First-principles data

CaHf₇O₁₅ (space group P1); r2SCAN+U, scaled to measurement; Mn²⁺ emission energy (r2SCAN+U): 2.10 eV
Rb2K2OI2 (space group I4/mmm); EOM-CCSD; mean F-center absorption energy (EOM-CCSD): 2.12 eV; F-centre transition energy (lowest band component, EOM-CCSD): 2.075 eV; F-centre absorption band splitting by equation-of-motion CCSD: 0.13 eV
grattarolaite (Fe₃O₃(PO₄)), (31-42) surface plane; r2SCAN+U (remark: may be polar); surface energy γ: 1.3 J/m2
LaRu₂B₂ (space group Fddd), (100) surface plane; DFT-r2SCAN; E_vac − E_F: 3.3 eV
Fe4Zn (space group Fmmm); DFT-r2SCAN; shear modulus: 62 GPa; Young's modulus: 164 GPa
Ga7AlO12 (space group P-1), interstitial Ni; r2SCAN, against HSE06's band edges; donor CTL below the CB minimum: 0.93 eV; energy separation between the deepest defect level and the nearest band edge: 1.95 eV
potassium tetraselenoantimonate (space group R3c); r2SCAN+rVV10; formation energy from the elements: -1.0 eV per atom
MnNi7As2 (space group I4/mmm), (001) surface; RPBE; DFT (RPBE) adsorption energy for H*: -0.65 eV; DFT (RPBE) adsorption energy for N*: -0.59 eV; RPBE adsorption energy difference E_ads(H) − E_ads(N): -0.058 eV
LiNO₂·H₂O (space group P2₁/c); r2SCAN+D4; total magnetic moment per atom: 0.0 μB per atom
Nd₈NiCr₇O₂₄ (space group P-1); r2SCAN+U; B_0: 189 GPa
UIr (space group Cmcm); DFT-r2SCAN; shear modulus: 26 GPa; Young's modulus: 74 GPa
La₂InH₂ (space group I4/mmm); DFT-r2SCAN; shear modulus: 24 GPa; Young's modulus: 64 GPa
V₂WOs (space group Fm-3m); DFT-r2SCAN; total magnetic moment per atom: 0.0 μB per atom
Ta₅Ga₂Si (space group I4/mcm); revTPSS; formation energy from the elements: -0.5 eV per atom
Co₃MnO₈ (space group P6₃mc); DFT-HSE06; volume per atom: 9 Å^3/atom
Y₁₆CdSi₃₁ (space group Fmm2), spin-restricted; DFT-r2SCAN; volume per atom: 19 Å^3/atom
FeCo₄Ga (space group C2/m), Ti in dilute solid solution; DFT-r2SCAN; E_sol(Ti): -0.98 eV; Ti dissolution enthalpy under solute-saturated conditions: 0.54 eV; Ti solute misfit volume ΔV: 2.3 Å³
platinum(II) sulfate (space group C2/c); the study of doping limits (r2SCAN, against HSE06's band edges); n-type doping limit below the CBM: 1.82 eV; VBM-referenced Fermi energy at the hole-doping limit: -0.73 eV; lesser of the p-type doping limit above E_V and the n-type doping limit below E_C: -0.73 eV
Sc₂TiO₅ (space group C2/m); r2SCAN+rVV10; volume per atom: 12 Å^3/atom
PdCu₃Au₄ (space group P4/mmm), (104) surface plane; DFT-r2SCAN; E_vac − E_F: 5.0 eV
RhBiSb (space group P21/c), (100) surface; RPBE; CO adsorption energy (RPBE): -1.23 eV; COOH adsorption energy (RPBE): -0.25 eV; E_ads(CO) − E_ads(COOH) (RPBE): -0.98 eV
ZnMoB₄C₁₆N₁₆ (space group P-3m1); r2SCAN+rVV10; ρ: 1.84 g/cm3; ΔE vs. competing phases: 576 meV per atom; atomization energy per atom: 5.92 eV per atom
ordered Sr₀.₂₅Ca₀.₇₅O (space group Pm-3m); EOM-CCSD; mean F-center absorption energy (EOM-CCSD): 4.30 eV; F-centre transition energy (lowest band component, EOM-CCSD): 4.30 eV; F-centre absorption band splitting by equation-of-motion CCSD: 0.00 eV
Ba₃VO₆ (space group Cmc2₁); r2SCAN+U; formation energy from the elements: -2.8 eV per atom